First-principles data

| Compound | Space group | Case | Functional | Result | measured |
|---|---|---|---|---|---|
| Ni2CuSi | I4/mmm | - | DFT-r2SCAN | calculated density 8.09 g/cm³; cohesive energy per atom 4.80 eV/atom; density of states at the Fermi level 0.542 per eV per atom | - |
| Se4O7 | P2_1, no. 4 | - | DFT-r2SCAN | calculated density 4.01 g/cm³; formation energy with respect to competing phases 74 meV per atom; cohesive energy per atom 3.33 eV/atom | - |
| rubidium neodymium fluoride (RbNdF4) | R-3m, no. 166 | - | r2SCAN+U | calculated density 4.60 g/cm³; formation energy with respect to competing phases 50 meV per atom | - |
| Sr2Pt(OH)2S2 | P2_1/c, no. 14 | - | DFT-r2SCAN | calculated density 5.03 g/cm³; formation energy with respect to competing phases 62 meV per atom; cohesive energy per atom 4.54 eV/atom | - |
| calcium rhodium telluride (CaRhTe3) | P2_1/c, no. 14 | - | DFT-r2SCAN | calculated density 6.10 g/cm³; formation energy with respect to competing phases 123 meV per atom; cohesive energy per atom 3.79 eV/atom; density of states at the Fermi level 0.35 per eV per atom | - |
| CsTaAs2O6 | Cm, no. 8 | - | DFT-r2SCAN | calculated density 5.13 g/cm³; cohesive energy per atom 5.22 eV/atom | - |
| Ti3CuC2 MAX phase | - | spin-restricted | DFT-r2SCAN | calculated density 5.32 g/cm³; cohesive energy per atom 6.19 eV/atom | - |
| titanium niobium sulfide (TiNb2S6) | P-3m1, no. 164 | - | r2SCAN+rVV10 | calculated density 4.05 g/cm³; formation energy with respect to competing phases 3 meV per atom; cohesive energy per atom 5.42 eV/atom; density of states at the Fermi level 0.11 per eV per atom | - |
| BaSr2La2YTe6 | R-3m | - | r2SCAN+rVV10 | calculated density 5.62 g/cm³; formation energy with respect to competing phases 49 meV per atom; cohesive energy per atom 4.69 eV/atom; density of states at the Fermi level 0.28 per eV per atom | - |
| lithium mercury iodide (LiHgI3) | I-4, no. 82 | - | r2SCAN+rVV10 | calculated density 5.40 g/cm³; formation energy with respect to competing phases 34 meV per atom; cohesive energy per atom 2.06 eV/atom | - |
| Nb4C2N | I4/mmm, no. 139 | - | DFT-r2SCAN | calculated density 7.85 g/cm³; formation energy with respect to competing phases 99 meV per atom; cohesive energy per atom 7.30 eV/atom; density of states at the Fermi level 0.42 per eV per atom | - |
| Ca3SiO5 | I4/m, no. 87 | - | DFT-r2SCAN | calculated density 3.42 g/cm³; cohesive energy per atom 6.03 eV/atom | Ca3SiO5 (phase not stated): density 3.15 g/cm³ |
| hafnium zirconium nitride (Hf9Zr12N22) | P-3m1, no. 164 | - | DFT-r2SCAN | calculated density 9.69 g/cm³; formation energy with respect to competing phases 43 meV per atom; cohesive energy per atom 7.28 eV/atom; density of states at the Fermi level 0.14 per eV per atom | - |
| Fe-Ir-Al compound FeIrAl2 | Fm-3m, no. 225 | - | DFT-r2SCAN | calculated density 9.86 g/cm³; formation energy with respect to competing phases 40 meV per atom; density of states at the Fermi level 0.57 per eV per atom | - |
| zircon-type ScPO4 | I41/amd | - | DFT-r2SCAN | calculated density 3.69 g/cm³; formation energy with respect to competing phases -151 meV per atom; cohesive energy per atom 6.29 eV/atom | density 3.7 g/cm³ (tetragonal) |
| Cs3CuWSeS4 | P2_1/m, no. 11 | - | DFT-PBEsol | calculated density 4.08 g/cm³; formation energy with respect to competing phases 35 meV per atom | - |
| orthorhombic antiperovskite Ba3SiO | - | - | r2SCAN+rVV10 | calculated density 4.99 g/cm³; formation energy with respect to competing phases -32 meV per atom; cohesive energy per atom 4.32 eV/atom | - |
| TlSc8Se3S9 | P-3m1, no. 164 | - | DFT-r2SCAN | calculated density 3.47 g/cm³; formation energy with respect to competing phases 69 meV per atom; cohesive energy per atom 5.24 eV/atom; density of states at the Fermi level 0.31 per eV per atom | - |
| LiCeZn7Co15S32 | R3m, no. 160 | - | DFT-r2SCAN | calculated density 4.62 g/cm³; cohesive energy per atom 3.94 eV/atom | - |
| KTa3W2Ru4As2 | P4/mmm | - | r2SCAN+rVV10 | calculated density 12.43 g/cm³; formation energy with respect to competing phases 236 meV per atom; cohesive energy per atom 6.47 eV/atom; density of states at the Fermi level 0.61 per eV per atom | - |
| Ni-Fe-Al compound Ni2FeAl | Fm-3m, no. 225 | - | DFT-r2SCAN | calculated density 7.17 g/cm³; formation energy with respect to competing phases 48 meV per atom; cohesive energy per atom 4.74 eV/atom; density of states at the Fermi level 0.96 per eV per atom | - |
| lithium niobium oxide (LiNb14O15) | Pmmm, no. 47 | - | DFT-r2SCAN | calculated density 6.93 g/cm³; formation energy with respect to competing phases 65 meV per atom; cohesive energy per atom 6.68 eV/atom; density of states at the Fermi level 0.33 per eV per atom | - |
| palladium tin telluride (PdSnTe) | P2_13, no. 198 | - | DFT-r2SCAN | calculated density 8.25 g/cm³; formation energy with respect to competing phases 29 meV per atom; cohesive energy per atom 3.61 eV/atom; density of states at the Fermi level 0.25 per eV per atom | - |
| ZrGeSb | P4/nmm, no. 129 | - | DFT-r2SCAN | calculated density 7.46 g/cm³; cohesive energy per atom 4.69 eV/atom; density of states at the Fermi level 0.318 per eV per atom | - |
| MgBeSiB5 | Cmce | - | DFT-r2SCAN | calculated density 2.47 g/cm³; cohesive energy per atom 5.23 eV/atom | - |
| barium bismuth oxide (Ba5Bi2O2) | Pnma, no. 62 | - | r2SCAN+rVV10 | calculated density 5.92 g/cm³; formation energy with respect to competing phases 40 meV per atom; cohesive energy per atom 4.37 eV/atom | - |
| SrFeSi4O10 | P4/ncc, no. 130 | - | r2SCAN+U | calculated density 3.17 g/cm³; formation energy with respect to competing phases 1 meV per atom | - |
| KAlSiTeSe3 | P1, no. 1 | - | r2SCAN+rVV10 | calculated density 3.57 g/cm³; formation energy with respect to competing phases -9 meV per atom; cohesive energy per atom 3.77 eV/atom | - |
| palladium beryllium phosphide (Pd5Be4P) | Amm2, no. 38 | - | DFT-r2SCAN | calculated density 8.15 g/cm³; formation energy with respect to competing phases 84 meV per atom; cohesive energy per atom 4.39 eV/atom; density of states at the Fermi level 0.25 per eV per atom | - |
| elpasolite Cs2LiLuCl6 | - | - | DFT-r2SCAN | calculated density 3.88 g/cm³; formation energy with respect to competing phases -18 meV per atom; cohesive energy per atom 3.95 eV/atom | - |
| K2NiF4-type Rb2CdCl4 | - | - | r2SCAN+rVV10 | calculated density 3.27 g/cm³; formation energy with respect to competing phases 15 meV per atom; cohesive energy per atom 3.11 eV/atom | - |
| NaSr3CdAsS3 | R3m | - | DFT-r2SCAN | calculated density 3.98 g/cm³; formation energy with respect to competing phases 42 meV per atom; cohesive energy per atom 3.91 eV/atom | - |